Computed values

- tetragonal CaPbHfTiO6 [P-42c]: PBEsol+U (remark: doubtful) reciprocal of the direction-averaged inverse hole effective mass 1.177 m0
- MgZn2Se3 [Imm2]: r²SCAN reciprocal of the direction-averaged inverse hole effective mass 0.367 m0
- orthorhombic Sc2InN3 [Immm], uniaxially strained by -1.2% along [100]: PBE (remark: doubtful) reciprocal of the direction-averaged inverse hole effective mass 0.600 m0
- Sc3GaAl2N6 [Cm]: PBEsol (remark: doubtful) reciprocal of the direction-averaged inverse hole effective mass 4.938 m0
- B3 BeS: PBEsol reciprocal of the direction-averaged inverse hole effective mass 0.452 m0
- orthorhombic CaZnO2 [Cmmm]: PBEsol reciprocal of the direction-averaged inverse hole effective mass 3.708 m0
- hexagonal InB2N3 [P63/mcm]: LDA reciprocal of the direction-averaged inverse hole effective mass 1.024 m0
- Cd2SnSiO6 [R3], on the lattice of Mg2SnSiO6: PBE (remark: doubtful) reciprocal of the direction-averaged inverse hole effective mass 1.888 m0
- monoclinic Sc2TiSiO7 [Cm]: optB88-vdW (remark: doubtful: the k-points may have missed a band edge, or a crossing of bands) reciprocal of the direction-averaged inverse hole effective mass 4.463 m0
- GeS, two-dimensional structure, same cell size and shape as SnS: PBE+SOC reciprocal of the direction-averaged inverse hole effective mass 1.187 m0
- trigonal ordered In0.5Ga0.5Se [P3m1], +0.75% (0001) biaxial strain: optB88-vdW reciprocal of the direction-averaged inverse hole effective mass 0.161 m0
- trigonal InAl5Sb6 [P31m], (10-10) in-plane biaxial strain of +2.4%, no out-of-plane cell relaxation: PBE reciprocal of the direction-averaged inverse hole effective mass 0.109 m0, energy difference ΔE with respect to the unstrained lattice 12.19 meV atom⁻¹, mean in-plane normal stress in the tension-positive convention 2.487 GPa
- monoclinic La4O4SSe [P2/m], +2.4% (001) biaxial strain: PBEsol reciprocal of the direction-averaged inverse hole effective mass 1.048 m0, energy difference ΔE with respect to the unstrained lattice 11.22 meV atom⁻¹, mean in-plane normal stress in the tension-positive convention 3.808 GPa
- trigonal Zn6S5Se [P3m1], -2% (0001) biaxial strain: GLLB-SC reciprocal of the direction-averaged inverse hole effective mass 0.452 m0
- orthorhombic HfGe2SiO8 [Immm]: PBE reciprocal of the direction-averaged inverse hole effective mass 1.656 m0
- orthorhombic ScHO2 [Cmc21], at p = 6 GPa: r2SCAN+D3(BJ) (remark: doubtful) reciprocal of the direction-averaged inverse hole effective mass 1.023 m0
- rhombohedral LiAlF4 [R-3m]: PBE reciprocal of the direction-averaged inverse hole effective mass 2.453 m0
- monoclinic HfPtS4 [P2/m], -1.5% (100) biaxial strain: MS2 reciprocal of the direction-averaged inverse hole effective mass 0.631 m0
- Li2TaNbO6 [R3], -3% uniaxial strain along [0001]: optB88-vdW (remark: doubtful) reciprocal of the direction-averaged inverse hole effective mass 2.696 m0
- trigonal ordered Zn2Ge0.5Si0.5O4 [P3m1]: r²SCAN reciprocal of the direction-averaged inverse hole effective mass 1.347 m0
- Cd3SeTe2 [Imm2], +2.25% biaxial strain in the (001) plane: PBEsol+D3(BJ) reciprocal of the direction-averaged inverse hole effective mass 0.114 m0
- Cu2GaAlO4 [P-3m1], +2% uniaxial strain along [0001]: PBEsol (remark: doubtful) reciprocal of the direction-averaged inverse hole effective mass 4.292 m0
- GaY2BN4 [Pm]: PBE (remark: doubtful) reciprocal of the direction-averaged inverse hole effective mass 0.831 m0
- monoclinic MgPb4S3Se2 [Cm], shear strain of +4.5% between the [001] and [010] directions: r²SCAN reciprocal of the direction-averaged inverse hole effective mass 0.236 m0, energy difference ΔE with respect to the unstrained lattice 6.118 meV atom⁻¹, shearing stress (τ) 1.554 GPa
- monoclinic GeO2 [Cc], -0.75% (001) biaxial strain: PBE (remark: doubtful) reciprocal of the direction-averaged inverse hole effective mass 4.828 m0
- BiAlO3 [R3m], +0.5% biaxial strain in the (0001) plane: revPBE reciprocal of the direction-averaged inverse hole effective mass 1.409 m0
- monoclinic ordered Ge0.5Si0.5O2 [P21], +1.5% (001) biaxial strain: PBE (remark: doubtful) reciprocal of the direction-averaged inverse hole effective mass 2.485 m0
- tetragonal LiMg6GaO8 [P4/mmm]: PBE (remark: doubtful) reciprocal of the direction-averaged inverse hole effective mass 1.413 m0
- chalcopyrite BeSiN2, uniaxial [001] strain of +1.6%, laterally clamped: mBJ (remark: doubtful) reciprocal of the direction-averaged inverse hole effective mass 0.772 m0
- NaLi2CuTiSe4 [P-42m], -3% biaxial strain in the (001) plane: LDA (remark: doubtful) reciprocal of the direction-averaged inverse hole effective mass 1.438 m0
- trigonal BaSr2Hf3O9 [P-3m1]: mBJ reciprocal of the direction-averaged inverse hole effective mass 1.507 m0
- rhombohedral La2FeGaO6 [R-3]: PBE (remark: not the ground state; doubtful) reciprocal of the direction-averaged inverse hole effective mass 1.122 m0